Crystal & Space group & Method & Result \\
\hline
Mn$_3$GeC & #221 & DFT (r2SCAN) & largest site-resolved magnetic moment 3.00 μB; magnetic polarization J 0.00 T; abs((N_↑ − N_↓)/(N_↑ + N_↓)) at E$_F$ 0.0 %; energetic preference for ferromagnetism over the lowest-lying alternative ordering -56.8 meV per magnetic atom \\
Pa$_2$NiIn$_4$Sb$_2$ & #139 & DFT (r2SCAN) & calculated VBM–CBM gap 0.00 eV \\